With DFT (PBEsol), we obtain for the (001) facet of Ga2Al intermetallic (space group P4/mmm) (18.4 Å film) an E_vac − E_F of 4.29 eV.

Calculations on the (100) surface of Li2TlMnBr6 (space group P-1) (5.2 Å film) with DFT (r2SCAN) (remark: doubtful: the cells may differ in a second way, such as a distortion that only some of them made, so their differences needn't come from the stated change) yield an E_vac − E_CBM of 5.89 eV.